Calculated properties

Within LDA, the (10-10) surface of ReB2-type RuB2 (P63/mmc) (5.0 Å film) is found to have a work function of 5.27 eV.

Within HSE06, Ni4Zn (10-11) (#166) (4.3 Å thick) (remark: doubtful: the cells may be in different spin or electronic states, so their differences needn't come from the stated change) is found to have a net magnetic moment of 0.74 μB/atom.